trigonal In4SeS3 [P3m1] was studied in PET-OMat-S+D3(BJ) (machine-learned potential) (remark: without LO-TO splitting), where its highest zone-center phonon frequency equals 285 cm⁻¹.
HfZr3O8 [Immm] was studied in MACE-MPA-0 (machine-learned potential) (remark: without LO-TO splitting), where its highest zone-center phonon frequency equals 729 cm⁻¹.